Simulation summary

* free-standing TiO₂ in the rutile structure (P42/mnm, (110) slab, thickness = 6 cation layers), 2×1 cell, bare, doped with 2 Dy for Ti and 1 O vacancy per 38 Å² cell, dopants in the second cation layer: r²SCAN on r²SCAN+rVV10 geometries (remark: not checked against measurements) solution energy (taking up bixbyite Dy2O3 and giving off rutile TiO2) 0.549 eV per Dy, change on doping in the vacuum-level step (face near the dopants minus far face) 0.27 eV
* Cu(dmap)2 adsorbed on Al/Cu-terminated θ-CuAl2(101), dmap: 1-dimethylamino-2-propoxide: rev-vdW-DF2 (remark: this method missed its lab check; a bond is so stretched that an adsorbate may be little more than its pieces; some starts fell apart, so it may be short-lived) adsorption energy (negative if bound) -4.11 eV, formation energy (against Cu(s), CH4(g), H2O(g), NH3(g) and H2(g)) 6.42 eV
* amorphous In-Ga-Zn oxide (In:Ga:Zn = 1:2:1), O atom (bonded to 3 Ga; 2.77 Å from the defect) at an O vacancy (charge 0; the missing O was bonded to 2 Ga and 1 Zn; nearest metals Ga at 1.6 Å, Ga at 1.9 Å, Zn at 2.6 Å, Ga at 3.0 Å and Ga at 3.1 Å): r2SCAN (remark: not checked against measurements; a learned potential made the glass; with the core hole its sign may differ) initial-state O 1s binding-energy shift (relative to its element's mean in the defect-free film) 0.54 eV, initial-state O 1s binding-energy shift (relative to the same atom without the defect) 0.27 eV
* a-In-Ga-O (cation ratio In:Ga = 1:1), O atom (neighbours In at 2.04 Å (which has 5 O), In at 2.10 Å (6 O), In at 2.11 Å (6 O)), defect-free, quenched sample 5, 1 eV broadening, energy scale calibrated to ZnO's measured peak: r²SCAN with half a core hole (remark: not checked against measurements; a learned potential made the glass) peak cross-section of the O K-edge absorption (1st of 2 peaks) 0.79 Mb, peak cross-section of the O K-edge absorption (2nd of 2 peaks) 1.38 Mb
* a-In-Ga-O (cation ratio In:Ga = 1:2), In atom (bonded to 6 O; to 5 O without the defect; 3.40 Å from the defect) at an O vacancy holding one H (charge -1; as H on metal; the missing O was bonded to 3 Ga; nearest metals Ga at 2.0 Å, Ga at 2.0 Å, Ga at 2.6 Å, In at 3.2 Å and Ga at 3.3 Å): r2SCAN (remark: such values missed their lab check, which had only other elements; a learned potential made the glass; metals trap two of the electrons, and in HSE06 such forms are almost never as stable as charge +1) quadrupole coupling C_Q of ¹¹⁵In -186 MHz, field-gradient asymmetry η 0.47
* amorphous In₃GaZn₂O₈ capped with amorphous Al₂O₃, Al atom (bonded to 4 O at 1.74 to 1.80 Å; 4.0 Å from the defect's centre; 4.9 Å into the amorphous Al2O3 from the interface) at an O vacancy with added H (charge +3; 4.7 Å into the amorphous Al2O3 from the interface) in a stack: HSE06 ΔSCF (remark: atoms' shifts narrowly missed their lab check; one small model of the interface; includes a wider rearrangement of the stack; atoms move off their sites; the passivant doesn't stay bonded at the defect; the frozen core made Al's shifts 12% off in test molecules) core-level Al 2p binding-energy shift (relative to the mean line inside the amorphous Al2O3 without the defect) 1.09 eV
* baddeleyite-type hafnium dioxide, pair made of substitutional N on the O site and substitutional Sr on the Hf site, charge +3, on the O site with 3 Hf at 2.04 to 2.14 Å, atom: O with 1 N at 1.27 Å, 2 Hf at 2.24 to 2.63 Å and 1 Sr at 2.40 Å, 1.3 Å from the defect: r²SCAN ΔSCF (remark: such values missed their lab check; less sure, as charge may have moved towards the hole) core-level O 1s binding-energy shift (relative to the same site in the perfect crystal) 4.56 eV, core-level O 1s binding-energy shift (relative to the mean over O's sites in the perfect crystal) 4.31 eV, final-state (screening) part of the O 1s shift (relative to the same site in the perfect crystal) -0.18 eV
* SiO₂ on strained Si₀.₅Ge₀.₅(001), lattice-matched in-plane to Si, Si dangling bond (backed by two Si and one Ge, a centre of the Pb family) near the interface, 0.9 Å into the Si0.5Ge0.5 from interface 1, total charge 0, reaction: Si-H + HF → Si-F + H2: RPBE (remark: one path at one site in one model; not checked against measurements) forward barrier 1.39 eV